{"compound": "hexagonal palladium silicide(10-10) surface", "system": "outermost layer Pd, subsurface Si", "method": "r²SCAN", "tensile surface stress τ averaged over in-plane directions [N/m]": 0.8}